[MACE-MPA-0+D3(BJ) (machine-learned potential)] SrHfO3 (space group Cmcm), +3% biaxial strain in the (001) plane: energy relative to the unstrained cell = 20.59 meV/atom, mean in-plane stress, positive in tension = 7.760 GPa
[PET-OMAD-S (machine-learned potential)] Rb₂TeO₃ (space group P321), under biaxial strain of -0.75% in the (0001) plane: energy relative to the unstrained cell = 0.452 meV/atom, mean in-plane stress, positive in tension = -0.421 GPa
[PET-MAD-S 1.6 (machine-learned potential)] NiHg (space group Pm-3m), under biaxial strain of -1.5% in the (001) plane: energy relative to the unstrained cell = 0.389 meV/atom, mean in-plane stress, positive in tension = -0.232 GPa
[GGA-PBEsol] ZnAgCuSiSTe₃ (space group P1), under biaxial strain of -0.8% in the (001) plane: energy relative to the unstrained cell = 0.613 meV/atom, mean in-plane stress, positive in tension = -0.494 GPa
[HSE] AlGa₃N₃As (space group Pm), biaxially strained by +2.4% in the (001) plane, cell otherwise fixed: energy relative to the unstrained cell = 16.32 meV/atom, mean in-plane stress, positive in tension = 7.655 GPa
[SevenNet-l3i5 (machine-learned potential)] PtSr₂H₄ (space group I4/mmm), under biaxial strain of -1% in the (001) plane: energy relative to the unstrained cell = 0.829 meV/atom, mean in-plane stress, positive in tension = -0.901 GPa
[MEAM (force field)] B1 AlN, biaxially strained by -3% in the (110) plane, cell otherwise fixed: energy relative to the unstrained cell = 38.61 meV/atom, mean in-plane stress, positive in tension = -26.29 GPa
[r²SCAN] Ga3P2As (space group I-4m2), -3% biaxial strain in the (001) plane, other dimensions held: energy relative to the unstrained cell = 25.09 meV/atom, mean in-plane stress, positive in tension = -6.605 GPa
[r²SCAN] wurtzite ZnTe (space group P6₃mc), under +2.4% shear between [11-20] and [0001]: energy relative to the unstrained cell = 1.073 meV/atom, shear stress = 0.503 GPa
[r²SCAN+SOC] Ti₂Lu₂O₇ (space group C2/m), +1.5% uniaxial strain parallel to [001]: energy relative to the unstrained cell = 1.275 meV/atom, uniaxial stress, positive in tension = 1.948 GPa
[GGA-PBEsol] B₂PAs (space group Pmc2₁), biaxially strained by +2.4% in the (001) plane, cell otherwise fixed: energy relative to the unstrained cell = 18.33 meV/atom, mean in-plane stress, positive in tension = 9.285 GPa
[r²SCAN] wurtzite BAs, ε = -4.5% along [0001], all other strain components zero: energy relative to the unstrained cell = 37.33 meV/atom, uniaxial stress, positive in tension = -20.23 GPa
[r²SCAN] CdSiN₂ (space group I-42d), under biaxial strain of -2.25% in the (001) plane: energy relative to the unstrained cell = 8.849 meV/atom, mean in-plane stress, positive in tension = -5.344 GPa
[HSEsol] ZnHg₄Se₂Te₃ (space group Imm2), under +4.5% shear between [001] and [010]: energy relative to the unstrained cell = 4.667 meV/atom, shear stress = 1.106 GPa
[DFT-LDA] wurtzite GaN (space group P6₃mc), under biaxial strain of +2% in the (11-20) plane: energy relative to the unstrained cell = 11.20 meV/atom, mean in-plane stress, positive in tension = 7.856 GPa
[r²SCAN+D3(BJ)] Se₂S (space group C2), under biaxial strain of +1% in the (010) plane (remark: doubtful: it relaxed to a cell whose proportions differ from the given one's by over 8%): energy relative to the unstrained cell = 0.983 meV/atom, mean in-plane stress, positive in tension = 0.591 GPa